ordered AlP0.5As0.5 (C2/m), neutral phosphorus vacancy defect, 32-atom cell, μi = μi(pure element) by OFR2 (remark: doubtful: it includes the strain energy of another functional's geometry) -> formation energy E_f 1.87 eV
rhodium cobalt antimonide RhCo3Sb12 (R-3), neutral antisite rhodium on the cobalt sublattice, 32-atom cell, μi = μi(pure element) by PBEsol -> formation energy E_f -0.65 eV
Zn4SSeTe2 (I-4), neutral antisite sulfur on the selenium sublattice, 32-atom cell, μi = μi(pure element) by WC (remark: doubtful: it includes the strain energy of another functional's geometry) -> formation energy E_f -0.34 eV
zirconium indium antimonide ZrInSb2 (Amm2), neutral antisite indium on the zirconium sublattice, 24-atom cell, μi = μi(pure element) by PET-OMat-S (machine-learned potential) -> formation energy E_f 2.00 eV
lanthanum indium oxide La9In3O2 (P-3m1), neutral indium self-interstitial, 28-atom cell, μi = μi(pure element) by BEEF-vdW (remark: doubtful: it includes the strain energy of another functional's geometry) -> formation energy E_f 2.13 eV
CuZn2Al intermetallic (I4/mmm), neutral zinc vacancy defect, 36-atom cell, μi = μi(pure element) by r²SCAN -> formation energy E_f 0.42 eV
Ag4Cu intermetallic (I4/mmm), neutral antisite silver on the copper sublattice, in the copper-rich limit, using a cell of 25 atoms by r2SCAN+SOC -> formation energy E_f -0.10 eV
Zn6S5Se (Pm), neutral sulfur self-interstitial, 24-atom cell, μi = μi(pure element) by r²SCAN -> formation energy E_f 2.60 eV